Simulation summary

Formula, Space group, Case, Theory, Remark, Result
C, Fd-3m, "Be–Mg defect pair (Be_C–Mg_C), charge -2, atom: Be with 6 C at 1.61 to 1.95 Å and 1 Mg at 1.92 Å, part of the defect", PBEsol ΔSCF on r²SCAN geometries, "such values missed their lab check, which had only other elements; one k-point can split like atoms by about 0.3 eV", Be 1s core-level binding energy shift relative to substitutional Be on the C site in charge state -2 4.10 eV
α-Al2O3, -, "Y–Zn defect pair (Y_Al–Zn_Al), charge +2, spin 3/2, about C1 symmetry, nucleus: O with 3 Al at 1.87 to 2.01 Å, 4.75 Å from the atom with the most spin", HSE, the ground state is unsure, ¹⁷O isotropic hyperfine coupling constant -14.8 MHz; anisotropic ¹⁷O hyperfine coupling constant b (A∥ = a + 2b) -35.7 MHz; quadrupolar coupling constant χ of oxygen-17 -11.5 MHz; asymmetry of the EFG tensor 0.26; integrated spin magnetization in the atom's Voronoi volume 0.670 electrons; s-projected spin magnetization within the atom's PAW sphere 0.010 electrons
monoclinic HfO2, -, "Ba–Cu defect pair (Ba_Hf–Cu_i), ground-state configuration in each charge state", r²SCAN, not checked against measurements, "charge-state transition level (0/-) referenced to the VBM 2.09 eV; pressure coefficient of ε(0/-1) − EV -24 meV/GPa; pressure dependence of the (0/-1) level depth below EC, d(EC − ET)/dP 30 meV/GPa"
diamond-cubic Ge, Fd-3m, "C–S defect pair (C_Ge–S_Ge), total magnetization (μB): 1 for q = +1, 0 for q = 0", HISS, such values missed their lab check, "Eem^vert (e⁻ capture, initial q = +1) 0.41 eV; E_opt (vertical), electron photoionization to the conduction band from charge 0 0.72 eV; Eem for hole capture at q = 0 (vertical, if radiative) 0.35 eV; vertical optical ionization energy, hole to the valence band, initial charge state +1 0.65 eV"